First-principles data

r2SCAN+D3(BJ) run on monoclinic C10H8N2 (P2_1/c), under 1.5 GPa pressure finished: electron band mass = 3.53 m₀